Simulation summary

1. perovskite CaRhO3 (space group Pnma): r2SCAN meta-GGA density ρ 5.63 g cm⁻³, energy above the lowest-energy combination of other phases 25 meV atom⁻¹, E_coh per atom 5.10 eV/atom, total DOS at the Fermi energy 0.35 per eV per atom
2. AgAuO2 (space group P21/c): r2SCAN meta-GGA density ρ 9.67 g cm⁻³, energy above the lowest-energy combination of other phases -45 meV atom⁻¹, E_coh per atom 3.22 eV/atom